| compound | case | theory | remark | dissociation energy at 0 K [eV] |
|---|---|---|---|---|
| the gas-phase dissociation CoClBr⁺ → CoCl + Br⁺ | - | ωB97M-V//ωB97X-D3(BJ) | not checked against measurements | 4.60 |
| gas-phase dissociation Nb(NMe2)3⁻ → Nb(NMe2)2⁻ + NMe2 | - | ωB97M-V//ωB97X-D3(BJ) | not checked against measurements; a ground state's spin is unsure | 3.24 |
| gas-phase dissociation GeCl2(OiPr)⁺ → GeCl2⁺ + OiPr | - | ωB97M-V//ωB97X-D3(BJ) | not checked against measurements; the ion is at best metastable | 4.00 |
| gas-phase dissociation CoCp(PH3)⁺ → Co(PH3)⁺ + Cp | - | ωB97M-V//ωB97X-D3(BJ) | not checked against measurements | 3.28 |
| the gas-phase dissociation GeCl3⁻ → GeCl2⁻ + Cl | - | ωB97M-V//ωB97X-D3(BJ) | not checked against measurements | 4.34 |
| dissociation of Si(CF3)4⁺ into Si(CF3)3 and CF3⁺ in the gas phase | - | ωB97M-V//ωB97X-D3(BJ) | not checked against measurements; the ion is at best metastable | 0.91 |
| gas-phase dissociation [(InI3)2]⁻ → InI3⁻ + InI3 | - | ωB97M-V//ωB97X-D3(BJ) | not checked against measurements | 1.35 |
| gas-phase dissociation AlMe2Ph⁻ → AlMePh + CH3⁻ | - | ωB97M-V//ωB97X-D3(BJ) | not checked against measurements | 3.66 |
| gas-phase dissociation FeCp(SiH3)(CO)⁻ → Fe(SiH3)(CO) + Cp⁻ | - | ωB97M-V//ωB97X-D3(BJ) | not checked against measurements | 2.87 |
| gas-phase dissociation iPrNH2⁺ → iPr + NH2⁺ | parent molecule: isopropylamine | ωB97M-V//ωB97X-D3(BJ) | not checked against measurements | 6.08 |
| the gas-phase dissociation MoCp(allyl)⁻ → Mo(allyl) + Cp⁻ | - | ωB97M-V//ωB97X-D3(BJ) | not checked against measurements; a ground state's spin is unsure | 3.25 |
| the gas-phase dissociation ZrF4(NH3)⁺ (in loosely held pieces) → ZrF4 + NH3⁺ | - | ωB97M-V//ωB97X-D3(BJ) | not checked against measurements | 0.65 |
| gas-phase dissociation Al(CH2tBu)Cl2⁺ → Al(CH2tBu)Cl + Cl⁺ | - | ωB97M-V//ωB97X-D3(BJ) | not checked against measurements | 8.98 |
| dissociation of gaseous TiF2Cl⁺ into TiF2 and Cl⁺ | - | ωB97M-V//ωB97X-D3(BJ) | not checked against measurements | 8.35 |
| the gas-phase dissociation GeH2(SMe2)⁻ (in loosely held pieces) → GeH(SMe2)⁻ (as loosely held pieces) + H | - | ωB97M-V//ωB97X-D3(BJ) | not checked against measurements | 2.88 |
| the gas-phase dissociation Ru(acac)(CO)2⁺ → Ru(CO)2⁺ + acac | acac: acetylacetonato | ωB97M-V//ωB97X-D3(BJ) | not checked against measurements | 4.12 |
| gas-phase dissociation GaMe(OH)⁺ → Ga(OH) + CH3⁺ | - | ωB97M-V//ωB97X-D3(BJ) | not checked against measurements | 3.89 |
| gas-phase dissociation MoCl2(PMe3)2⁺ → MoCl2(PMe3) + PMe3⁺ | - | ωB97M-V//ωB97X-D3(BJ) | not checked against measurements; a ground state's spin is unsure | 3.26 |
| AlH⁻ + OH dissociation channel of gas-phase AlH(OH)⁻ | - | ωB97M-V//ωB97X-D3(BJ) | not checked against measurements | 4.94 |
| gas-phase dissociation Ru(PhEt)(chd)⁺ → Ru(chd) + PhEt⁺ | PhEt: ethylbenzene, chd: 1,3-cyclohexadiene | ωB97M-V//ωB97X-D3(BJ) | not checked against measurements | 5.66 |
| gas-phase H-loss channel [BHBr2]⁺ → [BBr2]⁺ + H | - | ωB97M-V//ωB97X-D3(BJ) | not checked against measurements | 0.97 |
| dissociation of ZrClBr3⁻ into ZrBr3 and Cl⁻ in the gas phase | - | ωB97M-V//ωB97X-D3(BJ) | not checked against measurements | 3.12 |
| gas-phase dissociation SiH2(nBu)⁻ → SiH2 + nBu⁻ | - | ωB97M-V//ωB97X-D3(BJ) | not checked against measurements | 3.85 |
| gas-phase dissociation Ta(NMe2)3⁺ → Ta(NMe2)2⁺ + NMe2 | - | ωB97M-V//ωB97X-D3(BJ) | not checked against measurements; a ground state's spin is unsure; spin-contaminated | 4.46 |